* Pd6CdZn (P4/mmm): r2SCAN meta-GGA incompressibility 160 GPa
* SrRh₂BeSi (I4mm, #107): r2SCAN meta-GGA incompressibility 68 GPa
* ZnNi₂F₆ (P-31m, #162): r2SCAN+rVV10 incompressibility 121 GPa
* ScMo₂N₄ (Pnnm, #58): r2SCAN meta-GGA incompressibility 228 GPa
* ScTaRe₂ (Fm-3m, #225): r2SCAN meta-GGA incompressibility 228 GPa
* CsUO₃Br (P2₁/m, #11): r2SCAN meta-GGA incompressibility 24 GPa
* GdNiIr₄ (Pmmm, #47): r2SCAN meta-GGA incompressibility 239 GPa
* Au₄InBi (F-43m, #216): r2SCAN meta-GGA incompressibility 104 GPa
* SrOs2B2 (I4/mmm): r2SCAN meta-GGA incompressibility 107 GPa
* Na₂MnSnTe₄ (C2, #5): r2SCAN+rVV10 incompressibility 18 GPa
* VRu3H3 (P3m1): r2SCAN meta-GGA incompressibility 286 GPa
* LaGa₂Si₂ (R-3m, #166): r2SCAN meta-GGA incompressibility 69 GPa
* Cr₃BC (Cmcm, #63): r2SCAN meta-GGA incompressibility 205 GPa
* Cs₃CdBr₅ (I4/mcm, #140): r2SCAN+rVV10 incompressibility 14 GPa
* LaPd₂Zn (Cmcm, #63): DFT (PBE) incompressibility 89 GPa
* ordered Sr₀.₅Ca₀.₅S (R-3m, #166): r2SCAN+rVV10 incompressibility 58 GPa
* Ba₂TiVO₆ (I4mm, #107): r2SCAN+U incompressibility 130 GPa
* TaRu₃Si (Cmcm, #63): DFT (PBE) incompressibility 245 GPa
* Mg₄MnS₅ (I4/mmm, #139): r2SCAN meta-GGA incompressibility 81 GPa
* cerium(III) bromide (CeBr₃) (P6₃/m, #176): r2SCAN+U incompressibility 29 GPa
* Y₂CoAl₄Si₂ (I4/mmm, #139): r2SCAN meta-GGA incompressibility 102 GPa
* BiAuTe₂ (R-3m, #166): r2SCAN+rVV10 incompressibility 68 GPa
* Cd₂HfF₈ (I-42m, #121): r2SCAN+rVV10 incompressibility 115 GPa
* SrTiSiO5 (C2/c): r2SCAN meta-GGA incompressibility 140 GPa
* NiAs-type ScTe (P63/mmc): r2SCAN meta-GGA incompressibility 67 GPa
* Ti₇Pt₂B₁₀ (Cmmm, #65): DFT (PBE) incompressibility 235 GPa
* GaZrS₂ (P6₃/mmc, #194): r2SCAN meta-GGA incompressibility 49 GPa
* NbNiGa (Cmcm, #63): DFT (PBE) incompressibility 179 GPa
* YFe₄Si₂ (Pnnm, #58): r2SCAN meta-GGA incompressibility 137 GPa
* Hf₄Ta₅C₅N₄ (I4/mmm, #139): r2SCAN meta-GGA incompressibility 305 GPa
* U2VN4 (I4/mmm), no spin: r2SCAN meta-GGA incompressibility 244 GPa
* TlLaF₆ (Pmn2₁, #31): r2SCAN meta-GGA incompressibility 94 GPa